{"formula": "monoclinic YC", "sg": "C2/m", "case": "(010) surface, t_film = 3.5 Å", "xc": "r2SCAN", "surface energy σ [J/m2]": 1.34}
{"formula": "SrMgPd4Sn2", "sg": "R-3m", "case": "(11-20) surface, 9.0 Å film", "xc": "r2SCAN+D3(BJ)-ATM", "theoretical VBM–CBM gap [eV]": 0.00}